cubic BAs [F-43m], interstitial H atom, charge-neutral, 1 unpaired spin; HSE06 hybrid DFT (remark: from a small supercell, whose images affect the defect strongly); distance from H to B (the nearest B) 1.20 Å; distance from H to As (the nearest As) 1.73 Å; distance from H to As (the 2nd to 4th nearest As) 2.55 Å